[r2SCAN+rVV10] W(NtBu)2(NMe2)2 adsorbed on W(110), with half a layer of O in threefold hollows (2×1), coverage 0.59 per nm², intact: closest bonding distance of adsorbate W to surface O = 2.25 Å, closest bonding distance of adsorbate N to surface W = 2.35 Å, largest change in tungsten-nitrogen bond length on adsorption = 0.201 Å, largest change in carbon-nitrogen bond length on adsorption = 0.039 Å
[r2SCAN+rVV10] WF6 adsorbed on amorphous Ta2O5 with 4.7 OH per nm², coverage 0.79 per nm², intact (remark: one small patch, and a learned potential made the glass; the surface is metastable, as it has a lower form): closest bonding distance of adsorbate W to surface O = 2.06 Å, min. d(H···F), H-bond with surface O-H as the donor = 1.79 Å, largest change in tungsten-fluorine bond length on adsorption = 0.080 Å